Simulation summary

When In2Ga2AlSb5 in Imm2 (+3% biaxial strain in the (001) plane, other dimensions held) is calculated with GGA-PBE, the ⟨d_NN⟩ is 2.783 Å, the shortest center-to-vertex distance in the Al coordination polyhedron is 2.759 Å and the longest Al bond length in the first coordination shell is 2.766 Å.

In experiments on BN (P63mc), the density is 3.48 g/cm³ (wurtzite, 300 K) and a = 2.553, c = 4.228 Å (wurtzite, XRD). We ran rVV10 on wurtzite boron nitride and found that its calculated density is 3.413 g/cm3, its ⟨d_NN⟩ is 1.573 Å, its cell length a is 2.564 Å, its lattice constant c is 4.242 Å and its smallest separation between any boron atom and another atom is 1.573 Å.